First-principles data

YScNb2Se12, sheet by MS2 (remark: doubtful: it includes the strain energy of another functional's geometry) => energy of mixing from YNbSe6 and ScNbSe6 as such sheets 1.569 meV/atom